Computed values

Calculations on Ag6Pt (space group R-3m, rhombohedral) (compare: mixture) with DFT-LDA yield a volume in LDA of 15.85 Å³ per atom and a formation energy in LDA of 0.041 eV per atom.

Calculations on YIn(AsO4)2 (space group I-4m2) (compare: mixture) with DFT-LDA yield a volume in LDA of 12.23 Å³ per atom and a formation energy in LDA of -2.174 eV per atom.